DFT results

Formula	Symmetry	Case	Functional	Remark	Result
YbNi$_{4}$As$_{2}$(001) slab	#136	9.2 Å thick film	MS1	-	density of electronic states g(E) within roughly 0.2 eV on either side of the Fermi level 0.837 states/eV per atom
HfPtNiZn	#119	neutral hafnium antisite on the platinum site, 32-atom supercell, referenced to the pure elements	GGA-PBEsol	-	formation energy 2.85 eV
InAuAs$_{2}$	#12	neutral gold-site vacancy, 36-atom supercell, referenced to the pure elements	GGA-PBEsol	-	formation energy 1.32 eV
CuPN2	I-42d	As substituting for N, 1 in 20	HSE	-	calculated maximum bandgap in the neighbourhood of the Fermi energy 2.425 eV; calculated electronic gap between occupied and empty levels 2.425 eV
LuPtAl(010) slab	#62	8.7 Å thick film	HSEsol+SOC	-	workfunction 4.20 eV
Sc$_{5}$Al$_{3}$(100) slab	#139	6.5 Å thick film	r²SCAN	-	workfunction 3.36 eV
ordered InP$_{0.4}$As$_{0.6}$(100) slab	#5	9.5 Å thick film	GGA-PBEsol	-	surface formation energy 0.79 J m⁻²
Cu$_{2}$GeS$_{3}$(010) slab	#36	9.6 Å thick film	HSE	-	mean distance to the closest neighbouring atom 2.218 Å; slab thickness d between the centres of the outermost atoms 7.937 Å; shortest interatomic distance 2.112 Å
In$_{2}$Te(0001) slab	#164	5.5 Å thick film	HSE	-	IP 4.46 eV
MgSiPAs	-	film, in (010) orientation,, ~8 Å slab cut parallel to {110} of the tetragonal parent structure, with Sb occupying the outermost As sites	LDA	-	electron affinity (EA) 4.45 eV
LaZnSi(11$\bar{2}$0) slab	#194	8.3 Å thick film	GGA-PBEsol	-	workfunction 3.52 eV
RuPtAl$_{4}$	#166	-	HSE	-	density of electronic states g(E) within roughly 0.4 eV on either side of the Fermi level 0.380 states/eV per atom
BaIr	#194	-	optB88-vdW	-	density of electronic states g(E) within roughly 0.4 eV on either side of the Fermi level 1.127 states/eV per atom
Ga$_{3}$AlP$_{2}$Sb$_{2}$(11$\bar{2}$0) slab	#156	4.1 Å thick film	r²SCAN	-	mean distance to the closest neighbouring atom 2.369 Å; slab thickness d between the centres of the outermost atoms 2.968 Å; shortest interatomic distance 2.285 Å
V$_{8}$N(100) slab	#136	17.2 Å thick film	LDA	doubtful: it includes the strain energy of another functional's geometry	surface formation energy 3.12 J m⁻²
HfMnPd$_{14}$	#123	neutral palladium-site vacancy (site 2 of 5), simulation box of 32 atoms	r²SCAN	-	density of electronic states g(E) within roughly 0.4 eV on either side of the Fermi level 0.936 states/eV per atom; DOS spin polarization near E$_{F}$ -8.48 %; total spin moment per cell 11.12 μB; highest spin magnetic moment among all atomic sites 4.119 μB
zinc-blende BP(110) slab	-	19.2 Å thick film	PET-MAD-S 1.6 (machine-learned potential)	-	surface formation energy 2.12 J m⁻²
Zr$_{3}$Zn$_{3}$N	#227	aluminum-for-zinc substitution (12-fold site), substitution level 1/12	GGA-PBEsol	-	density of electronic states g(E) within roughly 0.4 eV on either side of the Fermi level 0.639 states/eV per atom
luzonite Cu$_{3}$AsS$_{4}$	-	bismuth-for-sulfur substitution, substitution level 1/16	LDA	-	density of electronic states g(E) within roughly 0.4 eV on either side of the Fermi level 0.329 states/eV per atom
Nb2Cu	I4/mcm	(101) surface, 13.3 Å film	r2SCAN+SOC	-	surface formation energy 2.46 J m⁻²
MgZrSb	I4/mmm	(001) surface, 14.7 Å film	GGA-PBEsol	-	workfunction 3.57 eV
Ba5AgZn4	P4/mmm	-	r²SCAN	-	atomic volume 34.0 Å^3/atom
Rb$_{2}$LiRhH$_{6}$(11$\bar{2}$0) slab	#164	5.9 Å thick film	GGA-PBEsol	-	IP 4.09 eV
In$_{3}$Al$_{2}$N$_{4}$As	#8	-	HSE	-	density of electronic states g(E) within roughly 0.4 eV on either side of the Fermi level 0.049 states/eV per atom